Computed values

Formula, Case, Functional, Remark, Result
amorphous Al2O3 surface with an OH density of 7.2 nm⁻², "reaction C4H12NOSi* + H2 → C4H13NOSi + H* at a full inhibitor layer of bis(dimethylamino)dimethylsilane (bound by SiMe2(NMe2)2 + H* → SiC4H12N* + C2H7N; 1.8 per nm²), surface cell area 1.11 nm², p = 10 Pa", transition-state theory on optB88-vdW//r2SCAN+rVV10, r2SCAN+rVV10 missed its lab check on layers' densities and losses; an unconfirmed saddle; one patch of a glass that a learned potential made; the slab has a lower form; with estimated vibrations, "activation energy for reaction out of the adsorbed state from the Arrhenius equation at 250 °C 1.97 eV; common logarithm of the forward reaction rate coefficient (per second, from the adsorbed state) at 250 °C -5.9; base-10 logarithm of the reactive sticking coefficient, 250 °C -21.6"
bare (110) face of tungsten, "reaction C2H3O2* + H2 → AcOH + H* at a full inhibitor layer of acetic acid (bound by AcOH → C2H3O2* + ½ H2; 7.4 per nm²), surface cell area 1.48 nm², p = 10 Pa", transition-state theory on rev-vdW-DF2//r2SCAN+rVV10, r2SCAN+rVV10 missed its lab check on layers' densities and losses, "activation energy for reaction out of the adsorbed state from the Arrhenius equation at 250 °C 1.73 eV; common logarithm of the forward reaction rate coefficient (per second, from the adsorbed state) at 250 °C -6.4; base-10 logarithm of the reverse rate coefficient in s⁻¹ at 250 °C 6.9; base-10 logarithm of the reactive sticking coefficient, 250 °C -18.9"
amorphous HfO2 surface with an OH density of 6.7 nm⁻², "reaction O-H* + HfCp(NMe2)3 → O-Hf(C5H5)(NMe2)2* + HNMe2 (HfCp(NMe2)3 = (cyclopentadienyl)tris(dimethylamido)hafnium) at a full inhibitor layer of benzenethiol (bound by PhSH + OH* → C6H5S* + H2O; 4.2 per nm²), less one molecule per cell,, surface cell area 1.19 nm², p = 10 Pa", transition-state theory on HSE06-D3(BJ)//r2SCAN+rVV10, "not checked against measurements; a surface atom is drawn up, over an unknown barrier; from a constrained structure, not a true saddle; one patch of a glass that a learned potential made; the true top may be higher; with estimated vibrations", "activation energy for reaction out of the adsorbed state from the Arrhenius equation at 250 °C 0.92 eV; common logarithm of the forward reaction rate coefficient (per second, from the adsorbed state) at 250 °C -0.7; base-10 logarithm of the reverse rate coefficient in s⁻¹ at 250 °C 6.8; base-10 logarithm of the reactive sticking coefficient, 250 °C -11.7"
a-Si3N4 with 4.3 NH2/nm² and 4.3 NH/nm², "reaction WF6 → WF5* + F* at a full inhibitor layer of acetylacetone (enol) (bound by Hacac + NH2* → C5H7O2* + NH3; 3.4 per nm²), surface cell area 1.16 nm², p = 10 Pa", transition-state theory on HSE06-D3(BJ)//r2SCAN+rVV10, "not checked against measurements; from a constrained structure, not a true saddle; its edge-sharing tetrahedra may be unusually reactive; one patch of a glass that a learned potential made; the slab has a lower form; with estimated vibrations", "activation energy for reaction out of the adsorbed state from the Arrhenius equation at 400 °C 1.69 eV; common logarithm of the forward reaction rate coefficient (per second, from the adsorbed state) at 400 °C 0.0; base-10 logarithm of the reverse rate coefficient in s⁻¹ at 400 °C 4.9; log10 of the forward rate per site in s⁻¹ at 400 °C, ignoring the reverse reaction -10.0"
bare Ru(0001), "reaction Ru(EtCp)2 → C14H17Ru* + H* (by C-H scission; Ru(EtCp)2 = bis(ethylcyclopentadienyl)ruthenium) at a full inhibitor layer of bis(dimethylamino)dimethylsilane (bound by SiMe2(NMe2)2 → SiC6H17N2* + ½ H2; 1.9 per nm²), 1.57 nm² cell, gas at 10 Pa", transition-state theory on r2SCAN+rVV10, "not checked against measurements; an unconfirmed saddle; the inhibitors move aside, over an unknown barrier; with estimated vibrations", "activation energy for reaction out of the adsorbed state from the Arrhenius equation at 250 °C 0.63 eV; log10 of the attempt frequency for reaction from the adsorbed state in s⁻¹ at 250 °C 12.8; common logarithm of the forward reaction rate coefficient (per second, from the adsorbed state) at 250 °C 6.8; base-10 logarithm of the reverse rate coefficient in s⁻¹ at 250 °C 7.8; base-10 logarithm of the reactive sticking coefficient, 250 °C -5.0"
amorphous SiO2 surface with an OH density of 4.1 nm⁻², "reaction O-H* + HfCp(OMe)3 → O-Hf(C5H5)(OMe)2* + MeOH (HfCp(OMe)3 = (cyclopentadienyl)trimethoxohafnium), surface cell area 1.45 nm², p = 10 Pa", transition-state theory on r2SCAN+rVV10, this method missed its lab check on sticking probabilities; one patch of a glass that a learned potential made; the slab has a lower form, "activation energy for reaction out of the adsorbed state from the Arrhenius equation at 250 °C 0.23 eV; log10 of the attempt frequency for reaction from the adsorbed state in s⁻¹ at 250 °C 12.6; common logarithm of the forward reaction rate coefficient (per second, from the adsorbed state) at 250 °C 10.4; base-10 logarithm of the reverse rate coefficient in s⁻¹ at 250 °C 7.0; base-10 logarithm of the reactive sticking coefficient, 250 °C 0.0"
bare (110) face of molybdenum, "reaction Mo(MeCp)(CO)2(NO) → O* + C8H7MoNO2* (Mo(MeCp)(CO)2(NO) = dicarbonyl(methylcyclopentadienyl)(nitrosyl)molybdenum) at a full inhibitor layer of butanethiol (bound by BuSH → C4H9S* + ½ H2; 5.9 per nm²), surface cell area 1.54 nm², p = 10 Pa", transition-state theory on optB88-vdW//r2SCAN+rVV10, "not checked against measurements; from a constrained structure, not a true saddle; the top may be a constrained point on the way into the layer; with estimated vibrations", "activation energy for reaction out of the adsorbed state from the Arrhenius equation at 250 °C 3.96 eV; common logarithm of the forward reaction rate coefficient (per second, from the adsorbed state) at 250 °C -28.2; base-10 logarithm of the reactive sticking coefficient, 250 °C -41.5"
"Cu2O(100) with a bridging OH density of 5.6 nm⁻², as a model of the native oxide on Cu", "reaction [C2H5O]* + MoCl5 → Cl* + [C2H5O]MoCl4 at a full inhibitor layer of ethanol (bound by EtOH + OH* → C2H5O* + H2O; 5.6 per nm²), less one molecule per cell,, surface cell area 1.43 nm², p = 10 Pa", transition-state theory on HSE06-D3(BJ)//r2SCAN+rVV10, "not checked against measurements; from a constrained structure, not a true saddle; its electronic state is in doubt; with estimated vibrations", "activation energy for reaction out of the adsorbed state from the Arrhenius equation at 400 °C 0.87 eV; common logarithm of the forward reaction rate coefficient (per second, from the adsorbed state) at 400 °C 7.0; base-10 logarithm of the reactive sticking coefficient, 400 °C 0.0"